DFT results

| formula | symmetry | system | method | M_tot(host cell + one He atom) − M_tot(host cell) [μ_B] |
|---|---|---|---|---|
| rock-salt CaSe | Fm-3m | interstitial He | r2SCAN | 0.00 |
| MgGa2GeN4 | I-42m | interstitial He | r2SCAN | 0.00 |
| Ti3NiAl2C | Fd-3m | interstitial He | r2SCAN | 0.00 |
| orthorhombic intermetallic CaNiAl2 | No. 63 | He_i | r2SCAN | 0.00 |
| orthorhombic scandium niobium phosphide ScNbP | No. 62 | He_i | r2SCAN | 0.00 |
| triclinic lanthanum magnesium chromium oxide La2MgCrO6 | No. 2 | He_i | r2SCAN | 0.00 |
| cubic zirconium copper oxide Zr3Cu3O | No. 227 | He_i | r2SCAN | 0.00 |
| TiAs | P63/mmc | interstitial He | r2SCAN | 0.00 |